| formula | symmetry | measured | theory | calculated band gap [eV] |
|---|---|---|---|---|
| hexagonal Fe<sub>6</sub>Ge<sub>2</sub>B | P-62m | - | r2SCAN meta-GGA | 0.0 |
| tetragonal Fr<sub>2</sub>PdF<sub>5</sub> | P4/mmm | - | HSE06 hybrid DFT | 3.0 |
| tetragonal EuGaN | P4/nmm | - | r2SCAN meta-GGA | 0.0 |
| orthorhombic Co<sub>2</sub>Si | - | band gap = 0 eV (metallic, no gap) | r2SCAN meta-GGA | 0.0 |
| orthorhombic Rb<sub>2</sub>CdH<sub>4</sub> | Pnma | - | HSE06 hybrid DFT | 4.9 |
| monoclinic LaGaI<sub>4</sub> | C2/m | - | HSE06 hybrid DFT | 2.1 |
| monoclinic C<sub>10</sub>H<sub>10</sub>AuClN<sub>2</sub>S<sub>2</sub> | C2/c | - | HSE06 hybrid DFT | 3.1 |
| orthorhombic AgScTe<sub>2</sub>O<sub>8</sub> | Cmmm | - | HSE06 hybrid DFT | 0.9 |